Simulation summary

1. KTiTe₂ (101̄4) surface in R3̄m, #166: r2SCAN work function Φ 3.68 eV
2. PtAuZnGa₃ (101) surface in P4/nmm, #129: r2SCAN work function Φ 4.44 eV
3. ZrReN2 in Pnma, (112) surface: PBEsol work function Φ 4.14 eV
4. Mn4RuIr2Ga in I-4m2, (114) surface: r2SCAN work function Φ 4.72 eV
5. Mn₄CuZnGa₂ (112̄0) surface in R3̄m, #166: r2SCAN work function Φ 4.44 eV
6. Zr₃Re₃Si₂B (101̄1) surface in P6̄2m, #189: r2SCAN work function Φ 4.01 eV
7. V₈ReGe (102̄) surface in P2/m, #10: PBEsol work function Φ 4.32 eV
8. PdHg2Sn in Cmce, (110) surface: r²SCAN+rVV10 work function Φ 4.20 eV
9. Ag₃Ni₂O₆ (112̄1) surface in P6₃/mcm, #193: r2SCAN work function Φ 5.82 eV
10. ScNb3B8 in P6/mmm, (20-21) surface: r2SCAN work function Φ 4.31 eV
11. Heusler Co2MnSi in Fm-3m, (331) surface: r²SCAN+rVV10 work function Φ 4.42 eV
12. Fe₄CoPt₂Ga (112) surface in P4/mmm, #123: r2SCAN work function Φ 4.81 eV
13. CoNbTe₂ (100) surface in P2₁/c, #14: r2SCAN work function Φ 4.46 eV
14. Nb₆VGe (210) surface in Pm3̄, #200: r2SCAN work function Φ 4.25 eV
15. NbMn₂ (112) surface in I4/mmm, #139: r²SCAN+rVV10 work function Φ 3.78 eV
16. MgB₂C₂ (001) surface in Cmce, #64: r2SCAN work function Φ 3.74 eV